Task: estimate the MS2 result for cubic rubidium cadmium zinc fluoride (Rb2CdZnF6) (Fm-3m).
Answer: volume per atom 15.5 A^3/atom